Simulation summary

According to DFT-PBEsol, Au₄PdIn [C2/m, #12] has a formation energy of -0.17 eV per atom.

According to DFT-PBEsol, GaSnIO6 [P312] (remark: without LO-TO splitting) has a highest zone-center phonon of 621 cm⁻¹.